With DFT (PBEsol), we obtain for orthorhombic LiLaSn2 (Cmcm) an e-ph-limited resistivity at room temperature, minimised over current direction of 32.82 μΩ-cm, a resistivity anisotropy ρ_max/ρ_min of 4.09, a phonon contribution to the electrical resistivity at 77 K (Ziman formula) of 9.55 μΩ-cm, a phonon-limited (1/ρ)(dρ/dT) at room temperature of 0.35 % per K, an electron momentum relaxation time at room temperature (Drude model) of 11.6 fs and a Drude plasma frequency ωp from PBEsol of 3.06 eV.

With DFT (PBEsol), we obtain for orthorhombic LaCo2NiB2 (Cmmm) an e-ph-limited resistivity at room temperature, minimised over current direction of 8.81 μΩ-cm, a resistivity anisotropy ρ_max/ρ_min of 3.77, a phonon contribution to the electrical resistivity at 77 K (Ziman formula) of 2.43 μΩ-cm, a phonon-limited (1/ρ)(dρ/dT) at room temperature of 0.384 % per K, an electron momentum relaxation time at room temperature (Drude model) of 16.8 fs and a Drude plasma frequency ωp from PBEsol of 4.25 eV.

With DFT (r2SCAN), we obtain for hexagonal LiPtH (P-6m2) an e-ph-limited resistivity at room temperature, minimised over current direction of 3.52 μΩ-cm, a resistivity anisotropy ρ_max/ρ_min of 25.42, a Ziman resistivity ρe-ph at T = 77 K (r²SCAN) of 0.95 μΩ-cm, a r2SCAN phonon-limited TCR at room temperature of 0.357 % per K, an electron transport lifetime τtr at room temperature (Drude model, r2SCAN) of 25.8 fs and a r2SCAN plasma frequency of 6.06 eV.

Calculations on HfNi2Si2 (I4/mmm) with DFT (PBEsol) yield an e-ph-limited resistivity at room temperature, minimised over current direction of 8.41 μΩ-cm, a resistivity anisotropy ρ_max/ρ_min of 1.80 and a square-wire resistivity ρ (w = 8 nm, T = 300 K) of 16.4 μΩ-cm.

Calculations on rhombohedral Li6TlPo (R-3m) with DFT (PBEsol) yield an e-ph-limited resistivity at room temperature, minimised over current direction of 41.94 μΩ-cm, a resistivity anisotropy ρ_max/ρ_min of 2.45, a phonon contribution to the electrical resistivity at 77 K (Ziman formula) of 9.60 μΩ-cm, a phonon-limited (1/ρ)(dρ/dT) at room temperature of 0.36 % per K, an electron momentum relaxation time at room temperature (Drude model) of 8.9 fs and a Drude plasma frequency ωp from PBEsol of 3.25 eV.

Calculations on orthorhombic InSn (Pmmm) with DFT (r2SCAN) yield an e-ph-limited resistivity at room temperature, minimised over current direction of 14.67 μΩ-cm, a resistivity anisotropy ρ_max/ρ_min of 1.16, a Ziman resistivity ρe-ph at T = 77 K (r²SCAN) of 3.60 μΩ-cm, a r2SCAN phonon-limited TCR at room temperature of 0.34 % per K, an electron transport lifetime τtr at room temperature (Drude model, r2SCAN) of 3.7 fs and a r2SCAN plasma frequency of 9.06 eV.

Calculations on orthorhombic YIrC2 (Amm2) with DFT (PBEsol) yield an e-ph-limited resistivity at room temperature, minimised over current direction of 20.34 μΩ-cm, a resistivity anisotropy ρ_max/ρ_min of 3.32, a phonon contribution to the electrical resistivity at 77 K (Ziman formula) of 4.68 μΩ-cm, a phonon-limited (1/ρ)(dρ/dT) at room temperature of 0.41 % per K, an electron momentum relaxation time at room temperature (Drude model) of 12.8 fs and a Drude plasma frequency ωp from PBEsol of 3.25 eV.

Calculations on tetragonal NaGa2Al2 (I4/mmm) with DFT (PBEsol) yield an e-ph-limited resistivity at room temperature, minimised over current direction of 7.43 μΩ-cm, a resistivity anisotropy ρ_max/ρ_min of 3.84, a phonon contribution to the electrical resistivity at 77 K (Ziman formula) of 1.42 μΩ-cm, a phonon-limited (1/ρ)(dρ/dT) at room temperature of 0.37 % per K, an electron momentum relaxation time at room temperature (Drude model) of 17.8 fs and a Drude plasma frequency ωp from PBEsol of 5.27 eV.

With DFT (PBEsol), we obtain for tetragonal SrIr2Si2 (I4/mmm) an e-ph-limited resistivity at room temperature, minimised over current direction of 10.40 μΩ-cm, a resistivity anisotropy ρ_max/ρ_min of 1.77, a phonon contribution to the electrical resistivity at 77 K (Ziman formula) of 2.04 μΩ-cm, a phonon-limited (1/ρ)(dρ/dT) at room temperature of 0.38 % per K, an electron momentum relaxation time at room temperature (Drude model) of 19.2 fs and a Drude plasma frequency ωp from PBEsol of 4.17 eV.

With DFT (r2SCAN), we obtain for hexagonal AcGe3 (P63/mmc) an e-ph-limited resistivity at room temperature, minimised over current direction of 15.42 μΩ-cm.

Calculations on trigonal NaLi2S (P-3m1) with DFT (PBEsol) yield an e-ph-limited resistivity at room temperature, minimised over current direction of 26.24 μΩ-cm, a resistivity anisotropy ρ_max/ρ_min of 58.59, a phonon contribution to the electrical resistivity at 77 K (Ziman formula) of 7.99 μΩ-cm, a phonon-limited (1/ρ)(dρ/dT) at room temperature of 0.35 % per K, an electron momentum relaxation time at room temperature (Drude model) of 14.8 fs and a Drude plasma frequency ωp from PBEsol of 2.91 eV.

With DFT (PBEsol), we obtain for cubic Mg2IrPt (Fm-3m) an e-ph-limited resistivity at room temperature, minimised over current direction of 3.11 μΩ-cm, a resistivity anisotropy ρ_max/ρ_min of 1.00, a phonon contribution to the electrical resistivity at 77 K (Ziman formula) of 0.60 μΩ-cm, a phonon-limited (1/ρ)(dρ/dT) at room temperature of 0.36 % per K, an electron momentum relaxation time at room temperature (Drude model) of 33.3 fs and a Drude plasma frequency ωp from PBEsol of 6.88 eV.